Relaxed structures from a DFT study of these cases:
- C on O's site with added F near the interface of amorphous SiO2 on amorphous InGaZnO4
- C on O's site near the interface of amorphous SiO2 on amorphous InGaZnO4

They can include metastable forms and reference structures, such as a clean host or a free molecule. Learned potentials proposed many of the starting structures, and made any amorphous part.

A periodic cell (CFGa20In20O149Si35Zn20, net moment 1 μB), relaxed in r2SCAN:
246
Lattice="11 0 0 0 11 0 0 0 26.3236" pbc="T T T"
O 6.826 4.57 0.037
O 4.665 10.346 0.031
Si 9.267 10.095 0.064
O 7.575 10.01 0.161
O 9.762 0.571 0.294
O 6.674 1.921 0.432
Zn 0.435 5.865 0.425
Zn 8.831 2.144 0.487
O 1.517 7.541 0.5
O 4.577 3.781 0.556
Ga 6.201 0.175 0.7
O 2.102 2.521 0.653
O 2.013 10.433 0.789
In 5.351 5.832 0.951
O 9.555 6.102 0.956
O 6.607 7.494 1.126
O 9.944 9.103 1.18
Zn 2.978 3.893 1.904
In 8.579 7.612 1.876
Ga 0.875 8.825 1.858
O 9.001 3.389 1.956
O 1.069 4.8 2.023
In 1.849 1.063 2.138
O 5.959 10.819 2.465
Ga 10.625 3.752 2.692
O 4.256 5.45 2.703
Zn 4.533 9.437 2.726
O 2.616 8.533 2.868
O 0.366 2.143 3.129
Zn 7.776 2.562 3.147
O 10.949 7.551 3.052
O 5.924 2.934 3.159
O 0.602 10.313 3.16
O 3.426 10.998 3.311
O 3.068 2.577 3.381
Zn 0.879 5.958 3.629
Zn 3.647 7.057 3.694
O 8.081 8.557 3.673
Ga 5.513 4.583 3.845
Zn 7.388 10.359 3.757
O 8.478 0.963 3.896
O 6.964 5.718 3.943
In 4.981 1.267 3.991
Ga 2.145 9.966 4.159
O 10.339 4.727 4.32
O 5.043 8.305 4.304
In 10.501 0.825 4.479
In 9.877 8.072 4.729
O 2.343 6.183 4.882
Zn 6.757 7.456 4.929
Ga 2.439 2.234 5.1
O 6.189 10.969 5.239
O 1.527 0.613 5.328
In 8.409 4.964 5.332
O 4.713 4.651 5.511
O 7.184 3.303 5.618
O 9.629 10.034 5.593
O 4.07 1.777 5.846
O 2.442 9.14 5.752
O 8.599 6.96 5.935
O 10.002 2.155 6.034
Zn 5.091 9.426 5.994
O 1.81 3.648 6.125
Zn 10.897 3.848 6.134
Ga 1.926 7.471 6.22
In 7.827 1.385 6.287
O 0.131 7.461 6.287
Ga 3.108 4.98 6.38
C 8.717 10.326 6.428
Ga 5.674 3.736 6.828
O 6.285 8.058 6.906
O 9.514 4.813 7.256
In 1.929 10.577 7.289
O 2.915 6.517 7.394
Ga 9.99 6.642 7.545
O 4.193 10.21 7.544
Ga 4.45 1.049 7.599
O 5.974 2.063 7.607
Ga 7.712 8.984 7.693
O 10.975 0.062 7.836
O 6.615 5.038 7.823
O 3.878 4.005 7.94
Zn 10.342 1.813 8.036
F 6.98 10.881 8.151
O 2.703 1.291 8.257
O 8.455 2.235 8.351
O 9.23 8.082 8.475
Ga 2.41 3.038 8.649
Ga 7.97 4.021 8.641
Zn 5.961 6.867 8.57
O 1.516 8.935 8.62
Zn 10.555 9.418 8.613
O 0.576 3.248 8.789
O 0.39 6.204 8.804
Ga 6.834 1.393 9.356
In 2.322 7.038 9.386
O 4.386 7.669 9.541
O 6.906 8.803 9.491
In 4.869 9.646 9.629
O 5.034 0.731 9.721
Ga 10.818 4.698 9.666
Zn 4.923 4.182 9.862
O 8.98 4.893 9.933
O 6.674 3.238 9.96
O 3.252 3.038 10.356
O 6.277 6.018 10.522
Zn 1.303 9.683 10.488
O 3.473 5.594 10.598
O 10.421 10.275 10.61
O 7.731 0.58 10.82
In 8.364 9.454 10.853
O 3.114 10.105 11.002
In 3.394 1.14 11.14
Ga 7.962 5.783 11.264
O 1.558 7.915 11.274
O 9.79 2.465 11.381
O 0.569 4.922 11.35
Ga 4.776 6.698 11.387
Zn 2.425 4.287 11.591
Ga 10.633 0.858 11.683
O 9.005 7.242 11.683
In 7.743 2.558 11.786
O 1.358 1.472 11.935
O 4.843 8.358 12.216
O 5.728 2.373 12.388
In 0.244 6.813 12.434
Zn 10.562 3.772 12.597
O 7.668 4.541 12.6
O 7.622 9.387 12.792
In 2.833 8.82 12.931
O 4.592 5.592 13.128
O 3.665 1.071 13.247
O 10.005 10.944 13.225
O 2.469 4.079 13.521
O 2.229 6.768 13.542
Zn 7.99 0.137 13.565
O 10.231 5.43 13.65
Zn 8.577 7.839 13.575
Ga 5.84 9.128 13.618
O 6.007 0.045 13.73
Si 5.2 1.464 13.66
O 10.466 8.324 13.698
O 1.429 10.104 13.81
In 6.048 4.175 13.943
In 1.888 1.933 14.011
O 8.27 1.999 13.976
Si 3.161 5.509 13.984
O 10.876 2.615 14.126
Si 10.873 9.839 14.097
O 6.789 7.77 14.53
O 4.158 9.141 14.636
O 5.306 2.482 14.881
Si 9.485 2.477 14.96
Si 9.805 5.369 15.209
O 9.095 3.952 15.518
O 8.749 6.58 15.513
O 6.415 5.288 15.571
O 3.49 5.557 15.562
O 10.31 10.013 15.619
Si 7.102 6.693 15.722
O 2.155 1.94 15.993
O 0.134 5.55 16.096
O 9.74 1.502 16.216
Si 4.104 9.653 16.189
O 5.381 10.621 16.342
O 7.905 10.72 16.542
O 2.76 10.438 16.599
Si 9.507 10.963 16.644
O 4.436 3.683 17.139
Si 3.642 5.063 17.095
Si 2.504 0.95 17.185
O 6.74 7.33 17.16
O 4.323 8.433 17.208
Si 6.536 0.157 17.312
O 6.367 1.753 17.51
Si 0.611 5.456 17.625
O 2.136 4.926 17.704
Si 4.994 2.471 18.017
O 4.509 6.06 18.04
Si 5.338 7.436 17.968
O 3.823 1.358 18.055
O 10.002 10.692 18.148
O 0.532 6.963 18.232
O 1.305 0.927 18.269
O 10.594 4.5 18.45
O 6.469 10.464 18.772
Si 10.93 0.68 19.041
O 10.057 2.028 19.244
O 5.78 8.007 19.429
O 5.342 3.035 19.503
O 2.545 8.09 19.57
Si 10.315 3.539 19.72
Si 1.095 7.371 19.68
Si 5.858 9.557 19.949
O 4.316 9.909 20.326
O 3.088 4.03 20.432
O 0.232 0.028 20.478
O 1.266 6.02 20.539
O 0.109 8.394 20.454
O 9.056 4.077 20.608
O 0.619 3.497 20.667
Si 4.658 3.829 20.711
Si 3.276 8.792 20.842
O 5.259 5.325 20.905
Si 1.723 4.577 21.074
Si 0.557 9.701 21.319
O 6.698 9.782 21.299
O 3.96 7.61 21.727
O 2.13 9.553 21.69
O 4.852 2.998 22.084
Si 4.965 6.396 22.079
Si 8.745 3.97 22.193
O 6.399 7.009 22.44
O 7.454 3.048 22.469
O 1.867 4.744 22.671
O 10.782 9.783 22.714
O 8.832 8.044 22.81
Si 6.716 10.382 22.815
O 6.034 0.844 22.904
O 10.085 3.43 22.918
O 8.468 5.423 22.895
Si 6.051 2.442 23.008
O 8.298 10.614 23.141
Si 7.8 6.874 23.19
O 4.327 5.568 23.346
Si 9.385 9.455 23.407
Si 2.871 5.06 23.882
O 6.026 9.389 23.861
O 5.761 2.913 24.534
Si 10.489 3.465 24.486
O 0.66 2.384 24.748
O 2.925 3.679 24.738
O 2.306 6.329 24.744
O 7.546 6.892 24.804
O 2.779 9.091 25.038
O 9.637 9.351 24.992
O 2.878 0.907 25.068
O 10.816 4.957 25.082
O 9.048 3.193 25.227
Si 2.166 2.369 25.364
In 6.154 8.444 25.625
In 8.649 5.265 25.667
Si 2.715 7.59 25.689
Si 3.073 10.482 25.863
Si 5.898 3.238 26.109
O 4.264 7.299 26.172

A periodic cell (CFGa20In20O149Si35Zn20, net moment 1 μB), relaxed in r2SCAN:
246
Lattice="11 0 0 0 11 0 0 0 26.3236" pbc="T T T"
O 7.613 9.946 0.228
Si 9.309 10.057 0.154
O 4.706 10.26 0.157
O 6.716 1.857 0.392
O 1.541 7.433 0.512
O 9.748 0.516 0.563
Zn 8.842 2.137 0.63
O 4.635 3.697 0.554
Zn 0.473 5.724 0.557
Ga 6.257 0.133 0.727
O 2.132 2.475 0.713
O 2.016 10.386 0.787
In 5.399 5.756 0.914
O 9.574 5.971 0.96
O 6.631 7.436 1.166
O 9.983 8.979 1.189
In 8.634 7.462 1.918
Ga 0.878 8.658 1.91
Zn 2.971 3.852 1.959
In 1.804 0.952 2.154
O 9.06 3.282 2.159
O 1.08 4.712 2.193
O 6.088 10.831 2.551
O 4.272 5.357 2.653
Zn 4.659 9.306 2.709
O 2.647 8.413 2.827
Ga 10.708 3.591 2.86
O 6.052 2.917 3.098
O 10.906 7.427 3.097
O 0.69 10.179 3.196
O 3.517 10.867 3.227
O 0.428 1.974 3.317
O 3.105 2.489 3.428
Zn 7.893 2.563 3.491
Zn 7.715 10.382 3.513
O 8.14 8.56 3.62
In 4.942 1.316 3.731
Zn 3.59 6.924 3.663
Ga 5.58 4.561 3.762
O 7.055 5.65 3.847
Zn 0.783 5.883 3.917
Ga 2.272 9.813 4.132
O 8.61 0.897 4.152
O 5.074 8.114 4.23
O 10.407 4.48 4.52
In 10.666 0.583 4.692
Zn 6.816 7.413 4.834
In 9.932 8.219 4.782
O 2.416 6.092 4.952
Ga 2.617 2.111 5.207
In 8.458 4.977 5.327
O 1.771 0.457 5.379
O 4.798 4.487 5.428
O 6.406 10.276 5.481
O 7.378 3.177 5.578
O 2.684 8.938 5.694
O 4.37 1.627 5.751
O 8.556 6.986 5.808
O 10.258 9.899 5.88
O 0.148 6.991 6.059
Zn 4.733 8.827 6.112
O 1.948 3.504 6.266
Ga 3.217 4.953 6.297
O 10.283 1.851 6.39
Zn 10.948 3.676 6.388
C 7.257 10.413 6.386
In 8.203 1.404 6.503
Ga 1.862 7.446 6.475
Ga 5.756 3.557 6.752
O 6.13 7.737 6.954
O 9.471 4.782 7.268
In 2.095 10.461 7.284
O 3.011 6.374 7.447
Ga 9.988 6.608 7.496
Ga 4.578 0.936 7.607
O 6.157 1.872 7.632
O 4.286 10.101 7.585
O 6.653 4.936 7.675
Ga 7.482 8.856 7.711
Zn 10.383 9.566 7.818
O 4.06 3.898 7.867
O 2.827 1.308 8.032
O 1.457 8.58 8.061
O 9.15 8.1 8.22
Ga 2.433 3.032 8.427
Zn 10.429 1.589 8.484
O 8.552 2.303 8.498
Zn 5.728 6.614 8.485
Ga 8.02 4.095 8.611
F 8.82 10.72 8.586
O 0.505 10.986 8.572
O 0.594 3.264 8.742
O 0.357 6.167 8.768
In 2.267 6.995 9.395
Ga 6.776 1.578 9.465
O 4.308 7.668 9.525
O 6.839 9.16 9.452
O 5.036 0.743 9.689
Ga 10.817 4.682 9.684
Zn 4.831 4.141 9.812
In 4.798 9.631 9.79
O 6.631 3.397 9.945
O 8.982 4.935 9.95
O 3.147 3.037 10.22
Zn 1.007 9.798 10.165
O 6.323 6.218 10.438
O 3.518 5.561 10.569
In 8.389 9.853 10.668
O 2.901 10.189 10.813
O 7.639 0.845 10.913
O 10.367 10.443 10.96
In 3.25 1.186 11.076
O 1.425 8.062 11.084
Ga 7.972 5.924 11.214
O 0.588 5.021 11.331
Ga 4.779 6.767 11.329
O 9.828 2.598 11.44
Zn 2.397 4.276 11.525
O 9.075 7.314 11.627
In 7.782 2.789 11.827
Ga 10.645 1 11.919
O 1.353 1.686 12.024
O 4.795 8.549 12.041
In 0.161 6.961 12.346
O 5.733 2.568 12.373
O 7.618 4.747 12.594
O 7.578 9.559 12.608
Zn 10.629 3.909 12.654
In 2.746 8.968 12.778
O 4.59 5.79 13.083
O 3.668 1.159 13.152
O 2.208 6.916 13.402
Zn 8.547 8.046 13.404
O 9.972 0.136 13.477
Zn 7.968 0.271 13.531
O 2.494 4.216 13.461
Ga 5.821 9.275 13.489
Si 5.185 1.601 13.589
O 6.006 0.191 13.695
O 10.269 5.555 13.664
O 10.426 8.454 13.692
O 1.403 10.203 13.775
In 5.994 4.306 13.919
Si 3.141 5.674 13.904
In 1.953 2.112 14.048
O 8.254 2.161 13.973
O 10.892 2.727 14.166
Si 10.869 9.935 14.173
O 6.801 7.904 14.378
O 4.147 9.26 14.513
O 5.197 2.605 14.828
Si 9.482 2.584 14.977
Si 9.789 5.5 15.211
O 9.103 4.067 15.53
O 6.364 5.459 15.509
O 3.444 5.676 15.491
O 8.72 6.698 15.492
Si 7.083 6.856 15.617
O 10.411 10.055 15.736
O 2.14 2.117 16.026
O 0.096 5.685 16.133
Si 4.092 9.749 16.08
O 9.716 1.574 16.215
O 5.419 10.636 16.306
O 2.783 10.601 16.469
O 7.931 10.76 16.554
Si 9.529 0.031 16.674
Si 3.637 5.157 17.021
O 6.666 7.544 17.017
O 4.453 3.786 17.076
O 4.204 8.516 17.108
Si 2.514 1.064 17.159
Si 6.547 0.214 17.286
O 6.368 1.819 17.415
Si 0.62 5.53 17.638
O 2.144 4.991 17.654
Si 5.018 2.568 17.945
Si 5.278 7.568 17.858
O 3.84 1.46 18.021
O 4.508 6.161 17.952
O 1.325 0.966 18.248
O 9.989 10.78 18.195
O 0.58 7.017 18.293
O 10.632 4.558 18.486
O 6.451 10.589 18.782
Si 10.969 0.732 19.064
O 10.103 2.082 19.29
O 5.739 8.111 19.324
O 5.405 3.131 19.423
O 2.61 8.11 19.637
Si 1.154 7.401 19.738
Si 10.372 3.592 19.755
Si 5.864 9.623 19.928
O 3.152 4.07 20.395
O 4.34 9.972 20.379
O 0.321 0.062 20.485
O 0.166 8.426 20.507
O 1.324 6.048 20.599
O 0.688 3.52 20.68
Si 4.726 3.878 20.663
O 9.139 4.132 20.686
O 5.308 5.376 20.897
Si 3.337 8.824 20.905
Si 1.799 4.592 21.08
O 6.727 9.738 21.285
Si 0.617 9.743 21.353
O 4.062 7.656 21.784
O 2.181 9.569 21.756
O 4.939 3.013 22.014
Si 5.036 6.407 22.11
Si 8.827 3.957 22.263
O 7.523 3.046 22.501
O 6.493 6.974 22.479
O 1.96 4.69 22.677
O 10.821 9.843 22.735
O 6.066 0.828 22.829
Si 6.744 10.358 22.798
O 8.918 8.042 22.886
Si 6.097 2.424 22.968
O 10.146 3.374 22.99
O 8.562 5.398 23.027
O 8.322 10.608 23.122
Si 7.881 6.873 23.253
O 4.397 5.546 23.36
Si 9.435 9.491 23.438
Si 2.94 5.025 23.897
O 6.071 9.401 23.895
O 5.771 2.852 24.499
Si 10.571 3.365 24.559
O 2.357 6.303 24.723
O 0.746 2.279 24.786
O 2.97 3.652 24.779
O 7.612 6.899 24.862
O 9.7 9.463 25.023
O 3.002 0.877 25.144
O 2.836 9.045 25.085
O 10.917 4.851 25.155
O 9.141 3.087 25.316
Si 2.247 2.326 25.418
In 8.716 5.195 25.621
Si 2.747 7.53 25.711
In 6.193 8.405 25.652
Si 3.123 10.43 25.92
Si 5.94 3.173 26.072
O 4.303 7.239 26.182
O 6.874 4.509 26.29

A periodic cell (CFGa20In20O149Si35Zn20, net moment 1 μB), relaxed in r2SCAN:
246
Lattice="11 0 0 0 11 0 0 0 26.3236" pbc="T T T"
O 7.623 9.884 0.185
Si 9.314 9.964 0.152
O 6.763 1.837 0.359
O 9.777 0.431 0.491
Zn 8.893 2.056 0.518
O 4.666 3.662 0.546
Zn 0.412 5.57 0.523
O 1.49 7.303 0.484
Ga 6.279 0.105 0.665
O 2.166 2.535 0.658
O 9.524 5.99 0.829
O 2.136 10.457 0.829
In 5.373 5.724 0.888
O 6.595 7.393 1.135
O 9.957 8.909 1.252
Ga 0.665 8.281 1.926
Zn 2.994 3.853 1.958
In 8.535 7.348 1.964
In 2.017 1.032 2.124
O 9.065 3.204 2.071
O 1.044 4.623 2.188
O 6.03 10.858 2.448
O 4.239 5.332 2.643
Ga 10.702 3.456 2.822
O 2.251 8.301 2.926
Zn 4.809 9.408 2.944
O 10.636 7.115 3.05
O 0.393 1.782 3.166
O 5.947 2.82 3.182
Zn 7.799 2.442 3.258
O 3.385 10.764 3.34
O 3.09 2.451 3.455
Zn 3.496 6.917 3.616
O 8.062 8.528 3.669
Ga 5.537 4.509 3.774
O 7.03 5.608 3.813
Zn 7.405 10.324 3.841
Zn 0.717 5.749 3.947
O 0.21 9.77 3.884
In 4.964 1.162 4.002
O 8.495 0.9 4.169
O 5.012 8.002 4.19
Ga 2.068 9.726 4.173
O 10.388 4.308 4.51
In 10.545 0.624 4.693
In 9.908 8.22 4.713
Zn 6.782 7.35 4.878
O 2.34 6.071 4.95
O 5.939 10.634 5.118
Ga 2.513 2.12 5.222
In 8.446 4.887 5.252
O 1.637 0.487 5.447
O 4.753 4.564 5.44
O 7.238 3.207 5.63
O 2.733 8.983 5.721
O 8.607 6.894 5.808
O 4.219 1.796 5.906
Zn 4.898 9.174 5.984
O 0.155 7.17 6.053
O 9.476 9.962 6.083
O 1.862 3.514 6.288
Ga 3.154 4.938 6.306
In 7.974 1.412 6.434
O 10.155 1.786 6.399
Ga 1.927 7.461 6.436
Zn 10.884 3.575 6.479
C 8.358 10.253 6.653
Ga 5.655 3.576 6.77
O 6.159 7.848 6.886
O 9.415 4.716 7.233
In 2.114 10.456 7.314
O 3.058 6.391 7.432
Ga 9.975 6.526 7.394
O 6.12 1.862 7.647
O 4.273 10.138 7.646
Ga 4.522 0.973 7.668
O 6.551 4.958 7.723
Ga 7.549 8.768 7.741
O 3.983 3.893 7.891
O 1.469 8.543 8.061
O 2.776 1.272 8.209
O 9.177 7.933 8.319
Zn 10.555 9.227 8.305
Zn 5.61 6.65 8.383
Zn 10.315 1.462 8.455
O 8.475 2.279 8.499
Ga 2.368 3.016 8.475
Ga 7.955 4.092 8.607
O 0.485 10.894 8.575
O 0.39 6.068 8.658
F 8.935 10.667 8.715
O 0.513 3.184 8.751
In 2.255 6.974 9.383
O 6.862 9.201 9.431
Ga 6.78 1.583 9.482
O 4.3 7.692 9.51
Ga 10.783 4.654 9.66
O 5.042 0.763 9.752
Zn 4.812 4.175 9.809
In 4.812 9.647 9.791
O 8.955 4.941 9.922
O 6.601 3.401 9.963
O 3.121 3.08 10.252
Zn 1.073 9.911 10.332
O 6.307 6.238 10.419
O 3.499 5.597 10.58
In 8.364 9.856 10.748
O 7.637 0.852 10.944
O 2.933 10.211 10.885
O 10.366 10.464 11.009
In 3.275 1.225 11.095
O 1.41 8.072 11.063
Ga 7.953 5.943 11.187
O 0.556 5.049 11.302
Ga 4.784 6.786 11.32
O 9.809 2.624 11.457
Zn 2.369 4.319 11.539
O 9.046 7.344 11.624
In 7.763 2.804 11.841
Ga 10.626 1.04 11.959
O 1.348 1.688 12.035
O 4.811 8.558 12.046
In 0.145 6.988 12.334
O 5.719 2.584 12.394
Zn 10.608 3.944 12.65
O 7.612 4.772 12.587
O 7.584 9.571 12.678
In 2.763 8.968 12.807
O 4.581 5.801 13.085
O 3.657 1.181 13.18
O 2.2 6.931 13.405
Zn 8.534 8.022 13.437
O 9.961 0.157 13.51
O 2.471 4.239 13.472
Ga 5.82 9.283 13.509
Zn 7.956 0.292 13.606
Si 5.174 1.618 13.614
O 5.992 0.206 13.711
O 10.259 5.584 13.66
O 10.411 8.467 13.694
O 1.395 10.201 13.767
In 5.986 4.325 13.917
Si 3.135 5.691 13.91
O 8.245 2.19 13.996
In 1.943 2.136 14.059
O 10.883 2.75 14.158
Si 10.864 9.943 14.18
O 6.772 7.888 14.389
O 4.144 9.258 14.522
O 5.191 2.628 14.847
Si 9.483 2.607 14.987
Si 9.792 5.524 15.21
O 9.119 4.091 15.546
O 6.373 5.444 15.528
O 3.448 5.689 15.496
O 8.714 6.717 15.488
Si 7.073 6.851 15.629
O 10.428 10.061 15.749
O 2.104 2.11 16.042
O 0.104 5.725 16.12
Si 4.088 9.749 16.089
O 9.726 1.588 16.217
O 5.421 10.627 16.302
O 2.777 10.6 16.47
O 7.938 10.772 16.515
Si 9.537 0.043 16.671
Si 3.634 5.162 17.025
O 6.664 7.54 17.03
O 4.445 3.79 17.086
O 4.203 8.516 17.114
Si 2.503 1.058 17.168
Si 6.557 0.213 17.267
O 6.371 1.816 17.387
O 2.137 4.994 17.646
Si 0.621 5.556 17.628
Si 5.023 2.56 17.93
Si 5.275 7.57 17.87
O 3.843 1.454 18.008
O 4.499 6.166 17.961
O 9.972 10.792 18.197
O 1.33 0.941 18.276
O 0.602 7.044 18.28
O 10.614 4.589 18.461
O 6.479 10.585 18.761
Si 10.958 0.731 19.076
O 10.106 2.096 19.272
O 5.742 8.12 19.329
O 5.433 3.099 19.41
O 2.634 8.178 19.609
Si 10.355 3.615 19.724
Si 1.203 7.42 19.718
Si 5.901 9.634 19.925
O 3.14 3.947 20.351
O 4.388 10.002 20.4
O 0.274 0.051 20.501
O 1.439 6.05 20.531
O 0.202 8.405 20.523
Si 4.718 3.83 20.64
O 0.663 3.557 20.653
O 9.115 4.147 20.652
O 5.226 5.357 20.843
Si 3.358 8.864 20.896
Si 1.828 4.574 21.029
O 6.8 9.755 21.256
Si 0.622 9.737 21.363
O 2.197 9.612 21.741
O 4.061 7.67 21.759
O 4.957 2.985 22
Si 5.028 6.408 22.052
Si 8.825 3.941 22.23
O 6.519 6.939 22.333
O 7.536 3.011 22.469
O 2 4.684 22.622
O 6.098 0.794 22.841
O 10.835 9.801 22.754
Si 6.774 10.322 22.793
O 10.16 3.359 22.928
O 8.93 7.994 22.863
Si 6.115 2.393 22.954
O 8.545 5.366 23.031
Si 7.849 6.856 23.201
O 8.341 10.551 23.189
O 4.426 5.566 23.332
Si 9.457 9.421 23.462
O 6.072 9.313 23.817
Si 2.961 5.042 23.85
O 5.793 2.838 24.48
Si 10.588 3.345 24.495
O 2.352 6.323 24.644
O 0.777 2.277 24.734
O 3.001 3.672 24.735
O 7.515 6.872 24.793
O 9.732 9.316 25.047
O 3.018 0.888 25.101
O 10.929 4.829 25.084
O 2.764 9.039 25.119
O 9.156 3.062 25.246
Si 2.278 2.341 25.366
In 8.687 5.18 25.51
In 6.144 8.393 25.629
Si 2.703 7.506 25.697
Si 3.152 10.441 25.894
Si 5.971 3.15 26.055
O 4.252 7.215 26.187
O 6.888 4.491 26.276
O 4.769 10.248 26.3

A periodic cell (CFGa20In20O149Si35Zn20, charge +1), relaxed in r2SCAN:
246
Lattice="11 0 0 0 11 0 0 0 26.3236" pbc="T T T"
O 6.883 4.447 0.025
O 4.699 10.21 0.035
O 7.483 9.821 0.101
Si 9.15 10.014 0.191
O 6.629 1.81 0.377
O 4.606 3.72 0.532
Zn 0.455 5.641 0.52
O 1.47 7.383 0.477
Ga 6.178 0.079 0.704
Zn 8.725 2.162 0.723
O 2.161 2.411 0.7
O 2 10.341 0.769
In 5.412 5.733 0.93
O 9.534 5.885 0.873
O 9.948 8.867 1.025
O 9.218 0.343 1.128
O 6.556 7.49 1.337
In 8.705 7.345 1.933
Ga 0.803 8.585 1.894
Zn 2.974 3.797 1.953
In 1.95 0.892 2.193
O 9.068 3.284 2.235
O 1.091 4.696 2.175
O 6.312 10.756 2.52
O 4.31 5.287 2.66
Ga 10.764 3.539 2.863
O 2.376 8.13 2.885
Zn 6.134 8.774 2.893
Zn 8.349 10.667 2.862
O 10.688 7.359 3.055
O 0.484 1.915 3.248
O 6.051 2.727 3.152
O 0.707 10.11 3.189
O 3.556 10.77 3.16
O 3.2 2.445 3.419
O 8.162 8.782 3.371
Zn 7.909 2.551 3.578
Zn 3.632 6.891 3.606
In 5.034 1.044 3.801
Ga 5.556 4.384 3.752
O 7.027 5.506 3.861
Zn 0.778 5.931 3.897
Ga 2.387 9.63 3.976
O 8.732 0.926 4.202
O 5.147 7.944 4.305
O 10.49 4.432 4.519
In 10.785 0.585 4.723
In 9.818 8.283 4.749
O 2.427 6.07 4.93
Ga 2.702 2.111 5.189
Zn 6.624 7.007 5.193
In 8.555 4.904 5.261
O 1.824 0.493 5.385
O 4.828 4.49 5.439
O 6.241 10.338 5.483
O 7.421 3.15 5.593
O 2.742 8.937 5.648
O 8.514 6.943 5.665
O 4.427 1.615 5.768
O 10.257 9.906 5.871
O 0.127 7.028 5.97
Zn 4.728 8.849 6.13
O 1.999 3.49 6.258
Ga 3.232 4.958 6.29
C 7.17 10.431 6.307
O 10.314 1.837 6.412
Zn 0.005 3.647 6.428
Ga 1.867 7.447 6.397
In 8.243 1.349 6.489
Ga 5.774 3.54 6.761
O 6.11 7.723 7.006
O 9.499 4.79 7.219
In 2.107 10.469 7.242
O 3.007 6.393 7.414
Ga 10.039 6.597 7.454
Ga 4.588 0.93 7.635
O 6.174 1.863 7.64
O 6.675 4.943 7.649
O 4.274 10.097 7.615
Ga 7.49 8.911 7.685
Zn 10.426 9.528 7.8
O 4.082 3.909 7.87
O 1.437 8.576 7.971
O 2.836 1.305 8.053
O 9.144 8.078 8.108
Ga 2.454 3.036 8.413
Zn 10.446 1.579 8.491
O 8.574 2.3 8.481
Zn 5.748 6.615 8.546
F 8.793 10.677 8.501
Ga 8.033 4.091 8.586
O 0.515 10.972 8.557
O 0.606 3.281 8.709
O 0.378 6.162 8.726
In 2.267 7.027 9.354
O 6.847 9.158 9.433
Ga 6.784 1.588 9.459
O 4.299 7.686 9.526
O 5.043 0.747 9.698
Ga 10.82 4.692 9.668
Zn 4.834 4.144 9.826
In 4.802 9.639 9.816
O 6.644 3.41 9.926
O 8.986 4.974 9.902
O 3.145 3.053 10.212
Zn 0.998 9.841 10.179
O 6.303 6.217 10.449
O 3.504 5.576 10.545
In 8.377 9.855 10.678
O 2.891 10.205 10.818
O 7.649 0.852 10.893
O 10.342 10.492 10.923
O 1.4 8.083 11.039
In 3.236 1.204 11.068
Ga 7.972 5.932 11.196
O 0.575 5.046 11.31
Ga 4.75 6.776 11.336
O 9.815 2.636 11.416
Zn 2.384 4.298 11.508
O 9.054 7.341 11.602
In 7.77 2.794 11.826
Ga 10.62 1.036 11.911
O 1.334 1.704 12.003
O 4.783 8.568 12.027
O 5.713 2.584 12.343
In 0.149 6.989 12.326
Zn 10.613 3.942 12.643
O 7.616 4.76 12.576
O 7.563 9.569 12.608
In 2.729 8.995 12.774
O 3.647 1.183 13.139
O 4.568 5.802 13.069
O 2.463 4.236 13.441
O 2.194 6.937 13.367
Zn 8.527 8.049 13.405
O 9.947 0.154 13.454
Zn 7.947 0.275 13.549
Ga 5.797 9.294 13.486
Si 5.166 1.621 13.568
O 5.984 0.208 13.664
O 10.26 5.588 13.651
O 10.407 8.478 13.669
O 1.378 10.228 13.757
In 5.987 4.324 13.906
Si 3.114 5.691 13.888
In 1.928 2.13 14.034
O 8.229 2.174 13.953
O 10.863 2.741 14.14
Si 10.844 9.958 14.16
O 6.764 7.916 14.36
O 4.111 9.284 14.495
O 5.19 2.626 14.805
Si 9.456 2.606 14.957
Si 9.761 5.524 15.193
O 9.068 4.092 15.493
O 6.338 5.474 15.496
O 3.405 5.694 15.474
O 8.69 6.725 15.457
Si 7.05 6.874 15.602
O 10.378 10.082 15.719
O 2.111 2.139 16.01
O 0.05 5.693 16.139
Si 4.051 9.775 16.065
O 9.686 1.601 16.198
O 5.381 10.664 16.268
O 2.741 10.624 16.463
O 7.898 10.787 16.522
Si 9.496 0.059 16.66
Si 3.597 5.167 17.003
O 6.631 7.561 17
O 4.42 3.8 17.054
O 4.171 8.539 17.087
Si 2.473 1.09 17.151
Si 6.508 0.234 17.254
O 6.332 1.838 17.394
O 2.107 4.992 17.638
Si 0.584 5.533 17.641
Si 5.238 7.581 17.835
Si 4.984 2.585 17.929
O 4.466 6.176 17.929
O 3.802 1.481 18.013
O 1.274 1.015 18.235
O 9.946 10.818 18.184
O 0.553 7.019 18.294
O 10.602 4.566 18.506
O 6.398 10.596 18.741
Si 10.927 0.761 19.064
O 10.05 2.103 19.33
O 5.694 8.118 19.303
O 5.378 3.15 19.406
Si 1.121 7.399 19.743
O 2.586 8.089 19.653
Si 10.34 3.614 19.785
Si 5.815 9.634 19.89
O 3.122 4.097 20.357
O 4.296 9.977 20.364
O 0.297 0.066 20.469
O 0.13 8.43 20.501
Si 4.692 3.899 20.639
O 1.269 6.049 20.613
O 0.66 3.518 20.704
O 9.133 4.199 20.74
O 5.282 5.391 20.891
Si 3.311 8.822 20.909
Si 1.776 4.597 21.072
O 6.689 9.753 21.236
Si 0.588 9.748 21.338
O 4.062 7.672 21.8
O 2.147 9.562 21.757
O 4.888 3.035 21.999
Si 5.031 6.417 22.11
Si 8.795 3.987 22.303
O 7.465 3.107 22.506
O 6.511 6.962 22.466
O 1.971 4.679 22.665
O 10.784 9.848 22.718
Si 6.689 10.372 22.744
O 6.016 0.847 22.803
Si 6.047 2.443 22.946
O 10.078 3.329 23.03
O 8.267 10.653 23.038
O 8.554 5.418 23.165
O 8.895 8.09 23.184
O 4.401 5.552 23.37
Si 7.82 6.906 23.368
Si 9.408 9.622 23.476
O 6.043 9.382 23.825
Si 2.954 4.972 23.889
O 5.745 2.871 24.487
Si 10.547 3.261 24.582
O 2.963 3.576 24.739
O 0.731 2.19 24.799
O 2.35 6.207 24.764
O 7.423 6.854 24.955
O 9.737 9.958 25.031
O 2.982 0.811 25.108
O 2.814 8.968 25.071
O 10.882 4.753 25.156
Si 2.247 2.259 25.403
O 9.142 2.94 25.375
In 8.681 5.107 25.541
In 6.013 8.409 25.611
Si 2.706 7.467 25.718
Si 3.091 10.368 25.892
Si 5.897 3.15 26.064
O 4.276 7.188 26.204
